crystal	symmetry	case	theory	result
Al2Nb3	P4/mbm, tetragonal	(100) surface plane, 7.0 Å thick film	HSE06	density of states N(E) averaged over approximately EF ± 0.2 eV 0.634 states/eV per atom
Cl8KNaTl2	I-4, tetragonal	-	r2SCAN	volume per atom 28.5 Å3/atom
Ni2Si2Tb	I4/mmm, tetragonal	gallium-for-silicon substitution, substitution level 1/10	r2SCAN	density of states N(E) averaged over approximately EF ± 0.4 eV 0.738 states/eV per atom; spin polarization near the Fermi level -28.58 %; total spin moment per cell 32.18 Bohr magnetons; maximum spin magnetic moment on a single atom 6.096 Bohr magnetons
C4HfSi2Ta	P3m1, trigonal	(11-20) surface plane, 8.1 Å thick film	r2SCAN+SOC	density of states N(E) averaged over approximately EF ± 0.2 eV 0.132 states/eV per atom